Calculated properties

crystal	space group	system	method	remark	result	experiment
Ca2Nb3O8	C2/m	Sb atom occupying a Nb lattice site (site 2 of 2), 1 out of 6	r2SCAN	doubtful: the average over energy may be far from the value at the Fermi level itself, and can even change the other way	density of states within about 0.4 eV of the Fermi energy 0.200 states/eV per atom	-
Ba2AgO4	I4/mmm	(0 0 1) face, slab thickness = 12.9 Å	HSE06	-	calculated band gap 0.00 eV	-
K2Ag2GeSe4	Fddd	(0 1 0) face, slab thickness = 13.7 Å	PBEsol+D3(BJ)	-	calculated band gap 1.28 eV	bulk K2Ag2GeSe4 (orthorhombic): band gap = 2.0 eV
Ba6RhPd2Au	R3	Zn atom occupying a Rh lattice site, 1 out of 4	MACE-MPA-0 (machine-learned potential)	-	substitution energy E_sub 0.26 eV	-